First-principles data

| Formula | System | Theory | Remark | Result |
|---|---|---|---|---|
| bond scission of adsorbed SiH$_{3}$SiHSiH$_{3}$ that gives SiH$_{3}$SiH* and SiH$_{3}$* on the Si-terminated (110) surface of Mo$_{3}$Si | - | rev-vdW-DF2 | this method missed its lab check; an adsorbate has partly split | transition-state energy relative to the adsorbed reactant 0.39 eV |
| CH$_{3}$CH(CH$_{3}$)OH* → CH$_{3}$CH(CH$_{3}$)O* + H* on Ni(111) | - | RPBE//rev-vdW-DF2 | - | transition-state energy relative to the adsorbed reactant 1.07 eV; apparent activation barrier, referenced to the gas-phase reactant 1.15 eV |
| H$_{2}$O* → OH* + H* on Ru(0001) precovered with 11.8 O/nm² | 1.02 nm² cell | rev-vdW-DF2 | this method missed its lab check on clean surfaces' barriers; the layer rearranges into a higher form than its reference, and a lower one may exist | transition-state energy relative to the adsorbed reactant 1.29 eV |
| SiH$_{2}$F* → SiH$_{2}$* + F* on Mo(110) | - | rev-vdW-DF2 | this method missed its lab check | transition-state energy relative to the adsorbed reactant 0.77 eV |
| decomposition TiI* ⟶ Ti* + I* over N/Ti-terminated TiN(100) | - | r2SCAN+rVV10//rev-vdW-DF2 | the same calculation in rev-vdW-DF2 missed its lab check; the top lies below the separated reactants or products | transition-state energy relative to the adsorbed reactant 1.10 eV |
| surface reaction Ta(cyclo[CCHCHCHCH])(CO)$_{4}$(ads) → Ta(CO)$_{4}$(ads) + cyclo[CCHCHCHCH](ads) on TaSi$_{2}$(10$\bar{1}$2) (Si termination) | - | rev-vdW-DF2 | this method missed its lab check; the surface itself rearranges; the barrier may be far too high, as the path may not begin at the reactant's lowest pose | transition-state energy relative to the adsorbed reactant 0.98 eV |
| dissociation of adsorbed SiHCl$_{3}$ into SiCl$_{3}$* and H* on Si-terminated CoSi$_{2}$(111) | - | rev-vdW-DF2 | this method missed its lab check | transition-state energy relative to the adsorbed reactant 0.60 eV; apparent activation barrier, referenced to the gas-phase reactant 0.21 eV |
| HCHO* → HCO* + H* on Cu(111) | - | r2SCAN+rVV10//rev-vdW-DF2 | the same calculation in rev-vdW-DF2 missed its lab check | transition-state energy relative to the adsorbed reactant 0.76 eV; apparent activation barrier, referenced to the gas-phase reactant 0.16 eV |